ordered InAs0.25P0.75 (Pm-3m), uniaxially strained by +2% along [110], zero transverse strain by r2SCAN+D3(BJ) → electronic density of states near the Fermi level (within about 0.2 eV) 0.572 states/eV per atom
tungsten oxytribromide (WOBr3) (C2/m), uniaxially strained by -2% along [100] by vdW-DF-cx → electronic density of states near the Fermi level (within about 0.2 eV) 0.965 states/eV per atom, elastic strain energy 0.775 meV atom⁻¹, σ (uniaxial, tension positive) -0.591 GPa